Calculated properties

crystal  symmetry  system  functional  lattice parameter a [Å]  lattice parameter b [Å]  cell length c [Å]  average nearest-neighbor distance at the 3-coordinate dopant site [Å]  lattice volume change on a per-atom basis [%]
GeSi5N8  Pm  C substituting for N (site 1 of 8), 12.5% C  r2SCAN  7.768  2.908  7.816  1.858  2.396